DFT results

When a palladium atom occupying a gold lattice site (site 1 of 2) in Au3Ag12Cu in P4/mmm (1 out of 6) is calculated with SevenNet-l3i5 (machine-learned potential), the substitution energy is -0.08 eV.

When a germanium atom occupying an arsenic lattice site (site 2 of 3) in In6As5Sb in P-1 (1 out of 10) is calculated with r2SCAN meta-GGA, the substitution energy is 0.93 eV.

We ran DFT (PBEsol) on a gold atom occupying a palladium lattice site in PtPdNi3 in C2/m (1 out of 6) and found that its substitution energy is 0.20 eV.

We ran r2SCAN-L on a copper atom occupying a gold lattice site in Nb3Au2 in I4/mmm (1 out of 10) (remark: doubtful: it includes the strain energy of another functional's geometry) and found that its substitution energy is 0.42 eV.

When Sn substituting for Al in V2Ir3Al in P4/mmm (1 in 4) is calculated with MACE-MPA-0 (machine-learned potential), the substitution energy is 2.44 eV.

When a sulfur atom occupying a phosphorus lattice site in Zn2Si2PAs3 in C2 (1 out of 4) is calculated with PET-MAD-S 1.6 (machine-learned potential), the substitution energy is 0.14 eV.

When an indium atom occupying a zinc lattice site (site 3 of 3) in La2CuZn4Ga3 in C222 (1 out of 12) is calculated with AM05 (remark: doubtful: it includes the strain energy of another functional's geometry), the substitution energy is -0.11 eV.

We ran r2SCAN+rVV10 on Fe substituting for Co in CoNiB in Fdd2 (1 in 8) (remark: doubtful: it includes the strain energy of another functional's geometry) and found that its substitution energy is 0.22 eV.

When an antimony atom occupying an arsenic lattice site (site 2 of 5) in BeAs2 in C2/c (1 out of 16) is calculated with DFT (PBEsol), the substitution energy is 0.44 eV.

We ran DFT-LDA on an antimony atom occupying a copper lattice site in Ag2CuSiS4 in I-4 (1 out of 4) (remark: doubtful: it includes the strain energy of another functional's geometry) and found that its substitution energy is 0.57 eV.

We ran HSE06 hybrid DFT on a silicon atom occupying an indium lattice site (site 3 of 5) in In5Ga2P3Sb4 in Cm (1 out of 15) (remark: doubtful) and found that its substitution energy is 0.80 eV.

When a magnesium atom occupying a scandium lattice site (next to 6 Cl) in Sc7BCl12 in R-3 (1 out of 14) is calculated with HSE06 hybrid DFT (remark: doubtful: it includes the strain energy of another functional's geometry), the substitution energy is 0.07 eV.